DFT results

triclinic TiSn4O10 (titanium tin oxide) (space group P-1); r²SCAN; electron density of states mass 2.2 m_e; effective density of conduction states at 300 K 8.2e+19 per cm³; distance to the next conduction band 0.20 eV; hole mass 1.8 m_e; hole density of states mass 1.6 m_e; effective density of valence states at 300 K 5.3e+19 per cm³
monoclinic Au3SnP7 (gold tin phosphide) (space group P2_1/m); r²SCAN + SOC; valence spin splitting 0.00 meV; valence spin splitting coefficient α 0.00 eV Å; conduction spin splitting 0.00 meV; conduction spin splitting coefficient α 0.00 eV Å
cubic NpRh3 intermetallic (space group Pm-3m); r²SCAN; largest spin moment within a sphere 2.74 μB
rhombohedral CaBi2Se4 (calcium bismuth selenide) (space group R-3m); r²SCAN+rVV10 shifted to the HSE06 gap; refractive index at long wavelengths 3.30; electronic permittivity 10.9; refractive index at 589 nm 4.06; birefringence at long wavelengths 0.178; birefringence at 589 nm 0.479; onset of direct absorption at 1 per μm 1.79 eV
Ba5Pd2In (space group I4/mcm); r²SCAN (remark: metallic, and in good metals electrons carry most of the heat); bulk over shear modulus 2.46; longitudinal sound speed 2.56 km/s; transverse sound speed 1.31 km/s; mean sound speed 1.47 km/s; Debye temperature 130 K; minimum lattice thermal conductivity 0.25 W/(m K)
orthorhombic ScRhSi2 (scandium rhodium silicide) (space group Pnma); r²SCAN; mean Bader charge (Sc) 1.56 e; mean Bader charge (Rh) -1.26 e; mean Bader charge (Si) -0.15 e
double perovskite Ca2InNbO6; r²SCAN shifted to the HSE06 gap; refractive index at 589 nm (at 9° from c) 2.07; refractive index at 589 nm (nearly perpendicular to the bc plane) 2.09; refractive index at 589 nm (along b) 2.09
tetragonal La2RhCu3As4 (lanthanum rhodium copper arsenide) (space group P-4m2); r²SCAN; absorption of a small sphere in water (400 to 700 nm) 17 μm²/μm³; absorption of a small sphere in water (700 to 1350 nm) 6.8 μm²/μm³
tetragonal V5WSi2 (vanadium tungsten silicide) (space group P-4m2); r²SCAN; unscreened plasma energy of free electrons 2.94 eV; least unscreened plasma energy over polarisations 2.66 eV; lowest plasmon 21.17 eV; sunlight absorbed by an opaque piece 39 %; daylight through a 10 nm film 14 %; width of hyperbolic range 0.00 eV
monoclinic NaCo3(HPO4)2(PO4) (space group C2/c); r²SCAN+U; volume 10.2 Å³ per atom
monoclinic Tl3BiS3 (thallium bismuth sulfide) (space group P2_1/m); r²SCAN+rVV10; distance to the next valence band 0.09 eV
rhombohedral CuPd3O6 (copper palladium oxide) (space group R3); r²SCAN; site moments (Cu) -0.35 μB